Simulation summary

We ran LDA on CaIn2 (space group P6_3/mmc) (-1.2% biaxial strain in the (0001) plane) and found that its near-Fermi-level density of states (DOS, window half-width ≈ 0.2 eV) is 0.164 states/eV per atom, its strain-induced change in total energy is 3.149 meV atom⁻¹ and its mean biaxial stress (tension positive) is -1.773 GPa. When CrNbN2 (space group R-3m) is calculated with LDA, the near-Fermi-level density of states (DOS, window half-width ≈ 0.2 eV) is 0.515 states/eV per atom, the mean Fermi velocity ⟨vF⟩ is 4.925 10⁵ m/s, the spin polarization around the Fermi energy is 1.31 % and the highest spin moment of any atom is 1.861 μB. When MnFePt (space group P3m1) (on the lattice of MnFeNi) is calculated with PBEsol, the near-Fermi-level density of states (DOS, window half-width ≈ 0.2 eV) is 1.080 states/eV per atom and the mean Fermi velocity ⟨vF⟩ is 3.707 10⁵ m/s. When PdNiGe2 (space group Pmn2_1) (+2% uniaxial strain along [001]) is calculated with PBEsol, the near-Fermi-level density of states (DOS, window half-width ≈ 0.2 eV) is 0.326 states/eV per atom, the strain-induced change in total energy is 1.941 meV atom⁻¹ and the longitudinal stress in uniaxial tension (+) or compression (−) is 2.053 GPa. When CaCoO2 (space group P4/mmm) is calculated with LDA, the near-Fermi-level density of states (DOS, window half-width ≈ 0.2 eV) is 0.775 states/eV per atom, the mean Fermi velocity ⟨vF⟩ is 2.778 10⁵ m/s, the spin polarization around the Fermi energy is -74.12 % and the highest spin moment of any atom is 1.673 μB. When PbSn (space group R-3m) (+1.5% biaxial strain in the (10-10) plane) is calculated with PBEsol, the near-Fermi-level density of states (DOS, window half-width ≈ 0.2 eV) is 0.521 states/eV per atom, the mean Fermi velocity ⟨vF⟩ is 13.18 10⁵ m/s and the mean biaxial stress (tension positive) is 0.246 GPa. We ran r2SCAN on Ni3Sn2Sb2 (space group Cm) (-2.4% biaxial strain in the (001) plane) and found that its near-Fermi-level density of states (DOS, window half-width ≈ 0.2 eV) is 0.373 states/eV per atom. We ran optB88-vdW on C40 tantalum disilicide (space group P6_222) and found that its near-Fermi-level density of states (DOS, window half-width ≈ 0.2 eV) is 0.333 states/eV per atom. We ran WC on MnP-type NiSi (space group Pnma) and found that its near-Fermi-level density of states (DOS, window half-width ≈ 0.2 eV) is 0.259 states/eV per atom. We ran PBEsol on Li2InPTe (space group P4/mmm) and found that its near-Fermi-level density of states (DOS, window half-width ≈ 0.2 eV) is 0.253 states/eV per atom, its isotropic shear modulus μ (Hill approximation) is 20.09 GPa, its E_Hill is 51.90 GPa, its stiffness matrix element C11 is 93.41 GPa, its stiffness matrix element C12 is 64.88 GPa and its stiffness matrix element C13 is 7.58 GPa. We ran PBE on AgGaHf2O6 (space group P4/mmm) (on the lattice of AgGaTi2O6) and found that its near-Fermi-level density of states (DOS, window half-width ≈ 0.2 eV) is 0.332 states/eV per atom. When PtNi2Cu4 (space group R3m) (+2% uniaxial strain along [0001]) is calculated with PBEsol, the near-Fermi-level density of states (DOS, window half-width ≈ 0.2 eV) is 0.677 states/eV per atom.